Compound & Symmetry & System & Theory & Remark & Result & measured \\
\hline
CaMgP & I4/mmm & (100) slab, slab thickness = 4.1 Å & DFT (r2SCAN) & - & surface energy 0.8 J/m^2 & - \\
V3Mo2 & R-3m & - & DFT (r2SCAN) & - & density of electronic states g(E) within roughly 0.2 eV on either side of the Fermi level 0.825 states/eV per atom & - \\
CaCo3V4O12 & Im-3 & neutral v(V), 40-atom supercell & DFT (PBEsol) & - & density of electronic states g(E) within roughly 0.4 eV on either side of the Fermi level 0.698 states/eV per atom; spin polarisation in the vicinity of the Fermi level -36.21 %; net spin magnetic moment per cell 13.75 Bohr magnetons; largest on-site spin moment 1.406 Bohr magnetons & - \\
SrBi2SnO6 & R3 & neutral V(Bi) (site 1 of 2), 30-atom supercell & DFT (r2SCAN) & doubtful: two programs disagree under PBEsol & net spin magnetic moment per cell 1 Bohr magnetons & - \\
BaMg2Ag2Ga2 & R-3m & In(Ga), on 1 of 8 sublattice sites & r2SCAN+D3(BJ) & - & density of electronic states g(E) within roughly 0.4 eV on either side of the Fermi level 0.493 states/eV per atom & - \\
SnSi6C2Ge5 & P1 & neutral V(Si) (site 2 of 6), 28-atom supercell & DFT (r2SCAN) & - & maximum displacement of a host atom from its unrelaxed position 2.026 Å & - \\
V4ZnAlC2 & P-6m2 & (11-20) slab, slab thickness = 7.2 Å & r2SCAN+D3(BJ) & - & E_vac − E_F 3.7 eV & - \\
Ta10Ga6C & P-31m & Pb(Ga), on 1 of 12 sublattice sites & r2SCAN+SOC & - & density of electronic states g(E) within roughly 0.4 eV on either side of the Fermi level 0.405 states/eV per atom & - \\
PtSe2 & C2/m & - & HSE06+D3 & - & lattice constant a 6.402 Å; cell parameter along the b axis 3.697 Å; length of lattice vector c 11.20 Å; mass density 9.012 g cm⁻³; mean nearest-neighbour (NN) spacing 2.494 Å; mean bond length at the Se site for 3-fold coordination 2.495 Å & PtSe2 (P-3m1): density 9.53 g/cm³ \\
Ta3Co8Sn & R3m & - & PBEsol+DMFT & - & maximum long-time d-shell magnetic moment in the paramagnetic phase 0.303 Bohr magnetons; largest unscreened (instantaneous) d-shell local moment 1.476 Bohr magnetons; mass enhancement m*/m 1.444 & - \\
Nb3Ga2C & P4132 & vanadium-for-niobium substitution, on 1 of 12 sublattice sites & rev-vdW-DF2 & doubtful: it includes the strain energy of another functional's geometry & substitution energy 0.3 eV & - \\
Ba3LaAg4 & P4/mmm & neutral La interstitial, 32-atom cell & HSEsol & - & density of electronic states g(E) within roughly 0.4 eV on either side of the Fermi level 0.699 states/eV per atom & - \\
Si2C & I-4m2 & (100) slab, slab thickness = 6.5 Å & DFT-LDA & - & density of electronic states g(E) within roughly 0.2 eV on either side of the Fermi level 0.142 states/eV per atom & - \\
CaRu2C2 & I4/mmm & (100) slab, slab thickness = 3.8 Å & TM & - & density of electronic states g(E) within roughly 0.2 eV on either side of the Fermi level 0.491 states/eV per atom & - \\
Ti2RhPtAg2Al2 & P-4m2 & - & HISS+SOC & - & calculated band gap 0.0 eV & - \\
Y2CF2 & P-3m1 & (11-20) slab, slab thickness = 9.1 Å & hybrid DFT (HSE06) & - & surface energy 1.6 J/m^2 & - \\
ordered In0.5Ga0.5O & R-3m & (11-20) slab, slab thickness = 4.5 Å & DFT (PBEsol) & - & surface energy 1.3 J/m^2 & - \\
ordered GaP0.8As0.2 & I-4m2 & (100) slab, slab thickness = 7.8 Å & DFT (PBEsol) & - & ionization potential (IP) 5.2 eV & - \\
TaSnSe2 & P63/mmc & (11-20) slab, slab thickness = 8.5 Å & hybrid DFT (HSE06) & doubtful & density of electronic states g(E) within roughly 0.2 eV on either side of the Fermi level 0.264 states/eV per atom & - \\
LaY2Mn4Sn4 & Immm & - & DFT (PBEsol) & - & bulk modulus 71 GPa & - \\
Ti4Fe2As3 & - & slab cut parallel to the (010) plane, film thickness ca. 11 Å, Miller–Bravais indices {10-10} in the hexagonal parent, Hf substitution at the outermost Ti positions & optPBE-vdW & - & density of electronic states g(E) within roughly 0.2 eV on either side of the Fermi level 0.885 states/eV per atom; spin polarisation in the vicinity of the Fermi level -19.92 %; largest on-site spin moment 2.026 Bohr magnetons & - \\
CsRbSc2S4 & Pm & - & hybrid DFT (HSE06) & - & volume 25 Å³ per atom & - \\
HfTa4C4 & I4/m & - & DFT (PBEsol) & - & density of electronic states g(E) within roughly 0.4 eV on either side of the Fermi level 0.384 states/eV per atom & - \\
Sr3In11 & C2/m & La(Sr) (12-fold site), on 1 of 6 sublattice sites & DFT (r2SCAN) & - & density of electronic states g(E) within roughly 0.4 eV on either side of the Fermi level 0.351 states/eV per atom & - \\
HfPd2Au6 & C2/m & (001) slab, slab thickness = 12.3 Å & r2SCAN+SOC & - & density of electronic states g(E) within roughly 0.2 eV on either side of the Fermi level 0.357 states/eV per atom & - \\
Sc4C3 & I-43d & As(C), on 1 of 12 sublattice sites & hybrid DFT (HSE06) & - & calculated largest spacing between adjacent energy levels near the Fermi level 0.791 eV; calculated E_gap (HOMO-LUMO) 0.000 eV & - \\
SrAg7Zn5 & C2 & Ga(Zn) (next to 6 Ag and 4 Zn), on 1 of 10 sublattice sites & SevenNet-l3i5 (machine-learned potential) & - & substitution energy 0.0 eV & - \\
Zr2N2O & I4/mmm & (100) slab, slab thickness = 10.0 Å & DFT (r2SCAN) & - & electron affinity 2.4 eV & - \\
Y3GeC & Pm-3m & - & DFT (PBEsol) & - & ν_H 0.200; longitudinal sound speed in the polycrystalline material 5.719 km s⁻¹; polycrystalline transverse sound velocity 3.502 km s⁻¹; θ_D^el 413.4 K & - \\
In2Al2PSb2As & Cmm2 & - & DFT (r2SCAN) & - & E_form -0.3 eV atom⁻¹ & - \\
Tl2PtCl4Br2 & I4/mmm & - & DFT (r2SCAN) & - & volume 28 Å³ per atom & - \\
AgAlGeO4 & I-4 & Pb substituting for Al, 1 in 5 & hybrid DFT (HSE06) & - & calculated largest spacing between adjacent energy levels near the Fermi level 1.488 eV; calculated E_gap (HOMO-LUMO) 0.914 eV; net spin magnetic moment per cell 1 Bohr magnetons; largest on-site spin moment 0.200 Bohr magnetons & - \\